The fluorine–calcium complex (F_O–Ca_Hf) in monoclinic HfO2 (charge 0, spin 1/2, on the O site with 3 Hf at a mean 2.08 Å, about C1 symmetry, nucleus: Hf with 7 O at 1.98 to 2.30 Å, 2.12 Å from the atom with the most spin) was studied in HSE06 (remark: this charge is never the stable one; the isotropic part lacks core polarization), where its ¹⁷⁷Hf A-tensor eigenvalue of smallest magnitude equals -20.0 MHz, its ¹⁷⁷Hf A-tensor eigenvalue of intermediate magnitude equals -24.4 MHz and its largest-magnitude principal value of the ¹⁷⁷Hf hyperfine tensor equals -26.4 MHz.
an O vacancy near the interface of amorphous HfO2 on monolayer WS2 (3.2 Å into the amorphous HfO2 from interface 1, total charge 0, reaction: among the atoms of the O vacancy + H2, a step that breaks Hf-H and forms Hf-H) was studied in HISS (remark: one path at one site in one model; the start was held apart, and is no minimum; not checked against measurements), where its initial-state energy relative to the isolated neutral site and gas-phase H2 equals -0.26 eV.
Within r²SCAN on HSE06 geometries, the beryllium–aluminum complex (Be_Si–Al_Si) in 4H-SiC (4H polytype, charge 0, spin 1/2, on the hexagonal site of Si and the quasi-cubic site of Si, about Cs symmetry, nucleus: Al with 4 C at 1.95 to 2.08 Å, part of the defect, 4.46 Å from the atom with the most spin) (remark: the ground state is unsure; may be spin-contaminated) is found to have a ²⁷Al quadrupolar coupling constant of 9.40 MHz and an atomic spin population (Voronoi partitioning) of 0.000 electrons.
the fourth transition state in the aqueous cleavage of the Si-N bond of SiF3-N(CH3)2 (a cluster model of SiCN) by HF2⁻ (3 further explicit waters, etchant at 1 mol/L, associative path; at this point: Si-N breaks) was studied in B3LYP-D4/C-PCM, where its silicon–nitrogen separation along the bond to the leaving group equals 2.864 angstrom and its imag. freq. (abs. value) equals 85 1/cm.
Within RPBE//rev-vdW-DF2, AlH(CH3)* on Al/Ir-terminated IrAl(110) precovered with 3.9 Al*/nm² (1.02 nm² cell) (remark: the same calculation in rev-vdW-DF2 missed its lab check on clean surfaces; an adsorbed state may be short-lived; a bond is so stretched that an adsorbate may be little more than its pieces; the clean surface was searched harder than the layer) is found to have an adsorption energy difference from the bare surface (positive if weaker) of 1.17 eV.
the HCOOH* → HCOO* + H* step on ruthenium(10-15) carrying 1.2 preadsorbed 1,3-cyclohexadiene (chd) molecules per nm² (1.69 nm² cell, chd: 1,3-cyclohexadiene) was studied in RPBE//rev-vdW-DF2 (remark: any barrier to entering the layer is left out), where its energy of the activated complex relative to the reactant in the gas phase equals -0.16 eV.
An unsupported (101) film with a thickness of 1.16 nm, made of HfAl3 (space group I4/mmm) (D022 structure, 13 atomic layers, both faces Al-terminated and cut 0.90 Å above the next Al layer) was studied in RPBE on rescaled r²SCAN geometries (remark: not checked against measurements; partly reconstructed from the ideal cut), where its E − E_bulk per atom (0 K, μ of excess atoms set to that of metallic Al) equals 0.245 eV atom⁻¹ and its excess energy per unit nominal surface area at 0 K with metallic aluminum as the reference for surplus atoms equals 1.31 J/m^2.
An interstitial nitrogen atom (N_i) in CoSi (space group P2_13) (most stable site, N next to 2 Si and 3 Co, N taken from NH3 with release of H2) was studied in PBEsol on rescaled r²SCAN geometries (remark: not checked against measurements), where its E_sol (no ZPE) equals 3.95 eV and its solution energy E_sol with r²SCAN ZPE equals 3.56 eV.
Within PBEsol on rescaled r²SCAN geometries, an added chlorine atom in amorphous Ta4N5 (in one cell, at the highest saddle of the easiest endless path, with nearby atoms Ta 2.47, N 2.53, N 2.55, Ta 2.55, N 2.58, Ta 2.60, Ta 2.78, N 2.81, Ta 2.81, Ta 2.96 Å away, without zero-point energy) (remark: not checked against measurements; a most stable site has a host atom moved to another place, and a lower one may have been missed; an unconverged hop may be higher; for H in metallic glasses such barriers are mostly above the measured ones; a learned potential made the glass) is found to have an E_a for diffusion of 3.69 eV.
Within r²SCAN+rVV10, the removal of one surface atom as Mo(g) on Mo(211) + 16.5 S/nm² (adsorbed on the bare surface) (0.97 nm² cell) (remark: not checked against measurements; a rebuilt layer, which a real surface needn't reach; an upper bound; r2SCAN+rVV10's magnetism here may be an artefact) is found to have an E_rem, lowest value among the sites found, any ligands sourced from the surface of 5.72 eV.
ZrN (space group Fm-3m) (in biaxial tension in (110), equal strains in the plane, free along its normal) was studied in r²SCAN (remark: past the first instability in r2SCAN), where its smallest elastic wave modulus when biaxially strained by 10% equals 51.6 GPa, its smallest elastic wave modulus when biaxially strained by 12% equals 27.8 GPa and its smallest elastic wave modulus when biaxially strained by 20% equals -83.4 GPa.
Within HSE06-D3//r²SCAN+rVV10, SiMe3(NHSiMe3) adsorbed on GaN(0001), with OH on three in four of the top Ga atoms and H2O on the rest (coverage 0.95 per nm², intact) (remark: not checked against measurements; the slab has an unscreened polarization field; the surface is metastable, as it has a lower form) is found to have an E_ad (negative values indicate attraction to the surface) of -0.67 eV.
the reaction Al(CH3CH(CH2)CH3)2(MeCp)* → Al(CH3CH(CH2)CH3)(MeCp)* + CH3CH(CH2)CH3* on Al-terminated D023-ZrAl3(110) was studied in harmonic transition-state theory on RPBE//rev-vdW-DF2, where its base-10 logarithm of the per-site reverse rate constant in s⁻¹ at 300 °C and unit coverages equals 3.2 and its log10 of the reactive uptake coefficient per gas-surface collision at T = 300 °C equals -12.5.
Mg on Zr's site next to Si on Zr's site in monoclinic ZrO2 (space group P21/c) (charge -1, spin 1/2, about C1 symmetry, nucleus: Zr with 7 O at 2.09 to 2.19 Å, 2.09 Å from the atom with the most spin) was studied in HSE06 (remark: this charge is never the stable one; the isotropic part is numerically unsure by about 3 MHz; the isotropic part lacks core polarization), where its A(⁹¹Zr) principal value (smallest in magnitude) equals 12.6 MHz, its ⁹¹Zr hyperfine interaction tensor eigenvalue of second-largest magnitude equals 12.9 MHz and its largest-magnitude principal value of the ⁹¹Zr hyperfine tensor equals 14.2 MHz.
interstitial H near the interface of pseudomorphic Ge on Si(001) (0.0 Å into the Si from interface 1, bonded to 1 Ge + 1 Si at charge +1, bonded to 1 Si at charge -1) was studied in HSE06 (remark: one site in one model; one charge is only metastable; this method missed its lab check; includes rebonding), where its total mass-weighted displacement, +1/-1 equals 6.6 amu^½ Å.
Within HSE06+rVV10 on r²SCAN+rVV10 geometries, single Re atom on freestanding 1T-PtSe2 monolayer with two Se vacancies at nearest sites on opposite faces (remark: the same calculation in r2SCAN+rVV10 missed its lab check; a lower state that displaces an atom of the sheet isn't counted) is found to have an E_sheet + E_free atom − E_sheet+atom at the most stable site of 5.38 eV.
Iron substituting for carbon (Fe_C) in Ti3SiC2 (space group P6_3/mmc) was studied in r²SCAN (remark: not checked against measurements), where its defect formation energy of dissolved Fe, carbon chemical potential from diamond, Fe from its bulk equals 5.47 eV.
A Mo atom (bonded to 2 O and 2 Cl, and to Pd of the surface) of intact adsorbed MoO2Cl2 on bare Pd(111) (coverage 0.95 per nm²) was studied in RPBE ΔSCF on r²SCAN+rVV10 geometries (remark: not checked against measurements; at best metastable, as a reacted form is lower; less sure for a transition metal in a compound), where its E_B(Mo 3d5/2) + Φ(adsorbate-free surface) − E_B(Mo 3d5/2, Mo bonded to 2 O and 2 Cl in MoO2Cl2 gas) equals -4.39 eV.
An I atom (bonded to Co and Si of the surface) of reacted HfI4 (split into HfI3 (on Co and Si) and I (on Co and Si)) on bare CoSi2(111), ending in a Si-Co-Si trilayer (coverage 0.91 per nm²) was studied in PBEsol ΔSCF on r²SCAN+rVV10 geometries (remark: not checked against measurements; other products may be lower), where its I 3d5/2 binding energy shift relative to I bonded to Hf in gas-phase HfI4 (work function of the adsorbate-free surface added) equals -1.75 eV.
Rhodium diffusion via vacancies in TiRu (space group Pm-3m) (starting from Rh on Ti's site and a vacancy of Ti, whose lowest pair has Rh moved to Ru's site) was studied in PBEsol on r²SCAN geometries (remark: not checked against measurements; the host rearranges differently round the pair and the lone vacancy), where its binding energy of the solute–vacancy pair (positive values mean binding) equals -0.01 eV.
Within HSE06, the antimony–platinum complex (Sb_Si–Pt_Si) in c-Si (charge 0, spin 1/2, about Cs symmetry, nucleus: Pt with 3 Si at 2.30 to 2.33 Å and 1 Sb at 2.55 Å, part of the defect and with the most spin) is found to have an atomic spin population (Voronoi partitioning) of 0.238 electrons, a site-projected net spin of s character (PAW sphere) of -0.001 electrons, a p-orbital spin population in the atom's PAW sphere of 0.028 electrons and a d-orbital spin population in the atom's PAW sphere of 0.069 electrons.
V_Si near the interface of coherently strained Si on Si0.75Ge0.25(001) (2.1 Å into the Si0.75Ge0.25 from interface 1, at a site bonded to 4 Si) was studied in HSE06 (remark: one site in one model; this method missed its lab check), where its Fermi contact coupling of 29Si at the atom carrying the most spin, charge state -1 equals -355.4 MHz.
Within PBEsol on HSE06 geometries, the yttrium–tungsten complex (Y_Zr–W_Hf) in ordered Hf0.5Zr0.5O2 (space group Pc) (polar orthorhombic phase, Hf and Zr in alternate (001) planes, charge -1, spin 1, about C1 symmetry, nucleus: W with 7 O at 1.96 to 2.28 Å, part of the defect and with the most spin) (remark: transition-metal guests' couplings missed their lab check; the orbital term is left out, and may be large; the isotropic part lacks core polarization) is found to have an axial part b of the tungsten-183 hyperfine interaction (A∥ = a_iso + 2b) of 9.11 MHz.
Within GGA-PBEsol, Hf0.5Zr0.5O2 (polar orthorhombic, No. 29) doped with Si and Ce on 3.12% and 3.12% of the cation sites respectively (stress-free, one quasi-random Hf15Zr15SiCeO64 cell) is found to have an ε_r^S (static, mean) of 24.9, a static dielectric tensor component ε_11 at fixed strain, with 1 along the long axis a of 21.8, a b-axis static k value at fixed strain of 26.7 and a clamped static relative permittivity along the polar axis c of 26.2.